Calculated properties

r²SCAN+rVV10 gives monoclinic P21/c Hf$_{0.75}$Zr$_{0.25}$O$_2$ with 3.12% cation-site Sr doping and 1.56% of O sites vacant for charge compensation (fully relaxed, single Hf$_{23}$Zr$_8$SrO$_{63}$ SQS) (remark: not checked against measurements) an energy referenced to the polar Pca21 structure of -28.0 meV per formula unit.

DD-RSH-CAM gives an interstitial Cu atom ($\mathrm{Cu_{i}}$) in cubic diindium trioxide (remark: a lower state may be missing; this method missed its lab check on levels) a zero-phonon energy for electron capture at a centre of charge +3 of 2.99 eV, a relaxation energy E$_{rel}$ (electron capture, initial charge +3) of 1.29 eV, a mean phonon energy of the q → q − 1 electron-capture transition with q = +3 of 45 meV, a lower bound to the Huang-Rhys S factor for electron capture at a centre in charge state +3 of 28.7, a classical barrier for electron capture by multiphonon emission at a center of charge +3 of 0.57 eV and a PL peak position for radiative electron capture by the +3 charge state of 1.71 eV.

DD-PBE0 + transition-state theory with r²SCAN prefactors gives an interstitial N$_2$ molecule in a-GaZnO with Ga:Zn = 5:1 (sites beside voids, averaged) (remark: a learned potential made the glass; not checked against measurements; a lower hop is often missed; one hop doesn't show how mobile it is) a log10 of the per-second rate of N$_2$ relocation over the lowest barrier, 0 charge state, 100 °C of -12.3, a log10 of the per-second rate of N$_2$ relocation over the lowest barrier, 0 charge state, 250 °C of -5.2 and a log10 of the per-second rate of N$_2$ relocation over the lowest barrier, 0 charge state, 400 °C of -1.3.

r²SCAN gives one N atom captured by the B monovacancy in hexagonal hafnium diboride (HfB$_2$) (#191) (nitrogen with 2 B in its first coordination shell) a shortest N-B interatomic distance of 1.62 Å and a distance from N to the nearest ideal B lattice site (vacant) of 0.40 Å.

HSE06 predicts that a S-on-O substitution (SO) in hafnium zirconate (HfZrO$_4$) (#7) (O site, 2 Hf + 1 Zr neighbours at a mean 2.11 Å, net moment 0 μB at charge +4 and 1 μB at charge +3, metastable form at charge +4) (remark: it has rearranged away from the named sites; one charge is never the lowest (negative U); the host also self-traps holes; such energies were too low in their lab check) has an E$_{abs}$ for hole photoemission to the valence band from q = +4 (vertical) of 3.70 eV.

HSE06 predicts that the vacancy-Ga pair (VO–GaZn) in zinc monoxide (ZnO) (spin state with total moment 0 μB for defect charge +3 and 1 μB for defect charge +2, metastable form of the defect at charge +3) (remark: one charge is never the lowest (negative U); the pair isn't bound at some charges; from an extrapolated curve; such barriers missed their lab check, and real ones can be far lower) has a classical barrier for electron capture at charge state +3 (configuration-coordinate diagram) of 0.02 eV, an E$_b$ (Marcus), electron capture, q = +3 of 0.01 eV and a Marcus hole-capture barrier, q = +2 of 0.00 eV.

HSE06 on r²SCAN geometries predicts that an In atom (bonded to 5 O at 2.05 to 2.23 Å) in In-Zn-O in the amorphous phase (In:Zn at. ratio 2:1) (defect-free, melt-quenched sample 3) (remark: such values missed their lab check, which had only other elements; a learned potential made the glass) has a ¹¹⁵In C_Q of -237 MHz.

TASK on r²SCAN geometries predicts that Zn$_2$SnO$_4$ (P$_{4122}$), with 12.5% of Zn replaced by Mo (3.1 × 10^21 cm^-3) (ordered neutral dopants, site CN = 6 (O neighbors), undoped-host lattice (r2SCAN), w/o SOC) (remark: the same calculation in HSE06 missed its lab check) has a calculated ΔE$_g$ (undoped host, same electron density, jellium background) of -0.104 eV, a shift of the absorption edge to higher energy in the dopant-free host with the same number of extra electrons in jellium of 1.738 eV, an optical mass m$_{opt}$ with the donors replaced by host atoms and jellium at the same free-electron count of 0.605 m0 and an unscreened ω$_p$ of the jellium-compensated pristine host at equal electron concentration of 2.65 eV.